First-principles data

With r2SCAN molecular dynamics, we obtain for the O knock-on in IGZO (InGaZnO₄) (layered, Ga/Zn-ordered structure, axes b < a < c, bonded to 2 Ga and 2 Zn, 182-atom cell at 0 K, kicked along [0.08 1 0.03], 40° from pointing at a bonded neighbour, on a line that passes 0.6 Å from the O atom 3.2 Å ahead, one trajectory after a recoil of 17.2 eV) (remark: may be off, as a trajectory didn't conserve energy well) an elapsed time t at peak PE of 104.4 fs, a recoil atom displacement at peak potential energy of 2.39 angstrom, a d_min(Ga–Ga) reached in the cell of 2.82 angstrom, a shortest Ga-In interatomic distance in the supercell during the trajectory of 3.20 angstrom, a shortest Ga-O interatomic distance in the supercell during the trajectory of 1.45 angstrom and a shortest Ga-Zn interatomic distance in the supercell during the trajectory of 2.34 angstrom.
Calculations on the third transition state in the aqueous cleavage of the Si-O bond of Si(OSi(OH)3)F2-OSi(OH)3 (a cluster model of SiO2) by acid hydrolysis with H3O⁺ (3 further explicit waters, etchant at 1 mol/L, associative path; at this point: H transfer) with ωB97M-V/SMD//B3LYP-D4 yield a Si-O Wiberg bond order (bond to the leaving group) of 0.37, a net atomic charge of the silicon centre from intrinsic atomic orbitals of 2.02 e and an IAO atomic charge on the departing O atom of -0.85 e.
With ωB97M-V//ωB97X-D3(BJ), we obtain for MoH₂Cl₂ + SiH₄ → MoH₃Cl + SiH₃Cl (gas-phase ligand exchange) (remark: not checked against measurements) an enthalpy change from reactants to products at 298 K of 62.2 kJ mol⁻¹, a Gibbs free energy of reaction at 100 °C and 1 bar of 59.8 kJ mol⁻¹, a Gibbs free energy of reaction at 200 °C and 1 bar of 59.0 kJ mol⁻¹, a Gibbs free energy of reaction at 300 °C and 1 bar of 58.1 kJ mol⁻¹ and a Gibbs free energy of reaction at 400 °C and 1 bar of 57.1 kJ mol⁻¹.
Calculations on an O atom (bonded to 1 In and 4 Zn at 2.02 to 2.28 Å) in amorphous In-Zn oxide (In:Zn = 1:5) (defect-free, quenched sample 5) with r²SCAN (remark: such values missed their lab check; a learned potential made the glass; the sign means little, as η is near 1) yield a ¹⁷O C_Q of -1.55 MHz and an asymmetry parameter of the nuclear quadrupole interaction of 0.92.
Calculations on Rh(C₂H₄)(acac) adsorbed on the Rh(100) surface (acac: acetylacetonate) with RPBE//rev-vdW-DF2 (remark: the same calculation in rev-vdW-DF2 missed its lab check) yield a ΔEf [Rh(s), CH₄(g), H₂O(g), H₂(g) reference] of 8.36 eV.
With PBEsol on rescaled r2SCAN geometries, we obtain for an unsupported (110) film with a thickness of 3.11 nm, made of tetragonal copper dialuminide (CuAl₂) (I4/mcm) (29 atomic layers, both faces Al-terminated and cut 1.35 Å above the next Al layer, with 4.9 O atoms/nm² adsorbed in an ordered layer on the top face, 300 K, current along [1-1-1]) (remark: not checked against measurements) a width-normalized ballistic conductance of 25.4 G₀/nm, a ballistic electrical conductance divided by cross-section area of 0.631 ×10¹⁵ S/m², a Sharvin conductance per unit area relative to the bulk value of 0.642, a conductivity normalised by its bulk value at the same constant τ of 0.463 and a ballistic conductance normalised by that of the bare film for the same transport direction of 0.771.
Calculations on Mo migration by the interstitial mechanism in V2N (P-31m) with RPBE on r2SCAN geometries (remark: not checked against measurements) yield an activation energy for migration within the (001) plane of 1.19 eV, an Em (3D) of 1.54 eV and a dissolution energy of Mo at the rate-limiting saddle point (reference: bulk molybdenum) of 7.30 eV.
With r2SCAN with half a core hole, we obtain for an O atom (neighbours Ga at 1.85 Å (which has 4 O), Zn at 1.99 Å (4 O), In at 2.07 Å (4 O); 2.1 Å from the defect) at an O vacancy (charge +2; the missing O was bonded to 2 In and 1 Zn; nearest metals In at 2.5 Å, In at 2.5 Å, Zn at 2.6 Å, Ga at 2.7 Å and Ga at 3.4 Å) in amorphous oxide with a metal composition of In:Ga:Zn = 2:1:1 (1 eV broadening, energy scale calibrated to ZnO's measured peak) (remark: such values missed their lab check; a learned potential made the glass) an O K-edge absorption onset at a cross section of 0.25 Mb of 531.74 eV, a normalized first moment of the O K-edge XAS spectrum over 528–548 eV of 538.81 eV, an energy position of peak 1 of 3 in the O K-edge X-ray absorption near-edge structure of 534.2 eV, a photon energy of O K-edge absorption peak 2 of 3 of 542.3 eV and an energy position of peak 3 of 3 in the O K-edge absorption spectrum of 545.4 eV.
With r2SCAN+rVV10//rev-vdW-DF2, we obtain for Ru(cymene)(chd)* ⟶ Ru(cyclo[C(CH(CH₃)₂)CHCHC(CH₂)CHCH])(chd)* + H* over ruthenium(0001) with a preadsorbed CO density of 5.7 nm⁻² (1.59 nm² cell, chd: 1,3-cyclohexadiene, cymene: p-cymene) (remark: the same calculation in rev-vdW-DF2 missed its lab check on clean surfaces' barriers; any barrier to entering the layer is left out) an energy of the activated complex relative to the reactant in the gas phase of -1.95 eV.
With HSE06 ΔSCF on r2SCAN+rVV10 geometries, we obtain for a C atom (in C2H5; bonded to 2 H and C, and to O of the surface) of reacted ZnEt2 (split into C2H5Zn (on Cu and O) and C2H5O (with O from the slab, with no bond to the surface)) on bare Cu2O(111) (coverage 0.81 per nm²) (remark: not checked against measurements; another termination may be more stable; the surface is metastable, as it has a lower form; includes a rearrangement of the slab; other products may be lower; less sure, as electrons probably drifted into a level that the hole pulls down) a CLS of C 1s relative to C bonded to 2 H, C and Zn in diethylzinc vapour of 1.93 eV.
With PBEsol on HSE06 geometries, we obtain for a defect pair of a Zr-on-Al substitution and a Zr-on-Al substitution in w-aluminum nitride (charge -1, spin 1/2, about Cs symmetry) a combined contribution of all aluminum atoms to the net spin magnetisation of 0.21 electrons, a combined contribution of all nitrogen atoms to the net spin magnetisation of 0.28 electrons and a combined contribution of all zirconium atoms to the net spin magnetisation of 0.52 electrons.
With LDA on PBEsol geometries, we obtain for randomly placed Hf atoms on W sites in W (Im-3m) (12.0 per 100 lattice sites) a Fermi-level DOS per atom of 0.40 states/(eV atom).
With HSE06, we obtain for an Si-backed O dangling bond (one Si neighbour) near the SiO₂/Si(110) interface (5.7 Å into the amorphous SiO2 from interface 1, total charge 0, reaction: O-H → bare O + H on a nearby anion) (remark: one path at one site in one model; not checked against measurements) a forward activation energy of 2.57 eV, a reverse barrier of 0.11 eV and a ΔE_rxn of 2.46 eV.
Calculations on a W-on-Ga substitution in cubic ordered Ga₀.₂₅Al₀.₇₅P (P-43m) (an ordered alloy) with r2SCAN with HSE06 band edges (remark: a further charge may be stable; a charge may not be stable) yield a highest stable defect charge state of 2 e.
With r2SCAN+rVV10//rev-vdW-DF2, we obtain for Si-terminated HfSi(210) (lattice constants b < c < a) with adsorbed CH₃I (remark: the same calculation in rev-vdW-DF2 missed its lab check) an adsorption energy E_ads (negative = bound) of -1.05 eV and an E_f [CH₄(g)/HI(g)/H₂(g) reference] of -0.31 eV.
Calculations on an O vacancy near the interface of monoclinic HfO₂(001) on amorphous SiO₂ (0.8 Å into the monoclinic HfO2 from interface 2, total charge 0, reaction: among the atoms of the O vacancy + H2, a step that forms Hf-H) with HSE06 (remark: one path at one site in one model; a more direct path may be much lower; a doubtful saddle; no saddle lies above both ends; not checked against measurements) yield a reverse barrier of 1.67 eV.
Calculations on orthorhombic Nb₃B₄ (Immm) ((011) top surface, current along [100], single crystal with fully diffuse surfaces) with r2SCAN + a Boltzmann size-effect model (remark: not checked against measurements; its bulk resistivity comes from a calculation that missed its lab check) yield a square-wire resistivity at 295 K and 5 nm linewidth of 25.1 μΩ·cm, a square-wire resistivity at 295 K and 10 nm linewidth of 16.2 μΩ·cm and a square-wire resistivity at 295 K and 20 nm linewidth of 11.8 μΩ·cm.
With DD-PBE0 on HSE06 geometries, we obtain for a Pt-on-Zr substitution in baddeleyite (zirconia) (charge +2, spin 1, about C1 symmetry, nucleus: O with 1 Pt at 1.95 Å and 3 Zr at 2.27 to 2.65 Å, 3.02 Å from the atom with the most spin) (remark: a lower, rearranged state exists) a Fermi contact hyperfine coupling a_iso of ¹⁷O of -10.6 MHz, an A_dip(¹⁷O) (A∥ = A_iso + 2A_dip) of -21.1 MHz, an oxygen-17 quadrupole coupling constant (QCC) of 6.59 MHz and a spin density integrated over the atom's Voronoi cell of 0.267 electrons.
Calculations on an ordered monolayer of the alcohol C12H26O (R-OH → RO* + H*, R = dodecyl, H* on a surface anion) on bare rutile SnO2(110) (3.11 molecules per nm², 2 per cell) with rev-vdW-DF2 (remark: this kind of calculation missed its lab check; sensitive to the slab's thickness) yield a monolayer thickness (top atom of the uncoated surface to top atom of the molecules, excluding H) of 8.9 angstrom.
With HSE06 on r2SCAN+rVV10 geometries, we obtain for Al-doped polar orthorhombic Hf₀.₇₅Zr₀.₂₅O₂ (Pca2₁) with Al on 6.25% of cation sites and charge-compensating vacancies on 1.56% of O sites (stress-free, one quasi-random Hf23Zr7Al2O63 cell, uniform polarization reversal through the tetragonal structure) (remark: the tetragonal structure is distorted) a computed band-gap energy (at the transition state) of 5.3 eV.
Calculations on C on O's site next to La on Zr's site in HfZrO4 (Pc) (an ordered alloy, in its lowest form at each charge) with DD-r2SCAN (remark: not checked against measurements) yield a charge-state +1 relaxation volume, Fermi level pinned to the valence band edge of 15.9 Å³, a V_rel (q = +1, EF = CBM) of 18.1 Å³, a change in formation energy per unit tensile biaxial strain in the (001) plane for charge state +1 with the Fermi level at the valence band maximum of -413 meV/% and a ∂E_form/∂ε for [100] uniaxial loading with free lateral relaxation, tensile strain positive, charge +1, Fermi energy at the VBM of -258 meV/%.
With HSE06 on r2SCAN geometries, we obtain for Sc replacing Si at an edge-type threading dislocation with an a-type Burgers vector in hexagonal silicon carbide (SiC) (P6₃mc) (4H polytype, Burgers vector 1/3⟨11-20⟩, line along [0001], glide plane (1-100), lowest core structure found, one defect per 10.1 Å of line) (remark: not checked against measurements) a ground-state charge of the core-segregated defect with EF at the middle of the band gap of -1 e, an equilibrium charge state q in the bulk for EF = E_VBM + Eg/2 of -1 e, a core-site defect level (0/-1) above bulk Ev of 1.01 eV and a charge transition level ε(0/-1) in the bulk, relative to the VBM of 0.44 eV.
Calculations on the etch step *Ta + *OH + HF(g) + H2O(g) → *Ta-F + H2O(g) + H2O(g) (HF turning OH into H2O, with H2O as the proton's relay) on amorphous Ta2O5 with 4.7 OH per nm² (at a site with one Ta that starts bonded to O at 1.88, O at 1.89, O at 1.90, O at 1.91 and O at 2.05 Å, 1.27 nm² cell) with r2SCAN+rVV10 (remark: one patch of a glass that a learned potential made; the surface is metastable, as it has a lower form) yield a HOMO level of the slab before the etch step (E_vac = 0) of -6.64 eV, a LUMO level of the slab before the etch step (E_vac = 0) of -2.91 eV, a top of the slab's occupied states relative to vacuum at the end of the step, with any evolved gas removed of -7.04 eV and a vacuum-aligned lowest unoccupied level of the product slab, free of gaseous products of -3.32 eV.
With r2SCAN on HSE06 geometries, we obtain for substitutional Li in cubic carbon (C) (Fd-3m) (charge +1, spin 1, about C3v symmetry, nucleus: C with 3 C at 1.51 Å and 1 Li at 2.24 Å, 2.78 Å from the atom with the most spin) (remark: may be spin-contaminated) a spin density integrated over the atom's Voronoi cell of -0.287 electrons.